Simulation summary

At the r2SCAN+rVV10 level, a single Ti adatom on Ru(0001), with a full layer of H in fcc hollows (remark: it has partly or wholly broken a bond of the surface) shows a nearest-neighbour distance to H at the saddle point for the most facile hop of 1.76 Å, a vertical distance above the clean surface's outermost atom at the saddle of the minimum-barrier hop of 0.89 Å, a net Bader charge at the saddle point of the lowest-energy hopping path of 1.54 e and an absolute Hirshfeld spin moment of the adatom at the saddle point of the easiest hop of 0.00 Bohr magnetons.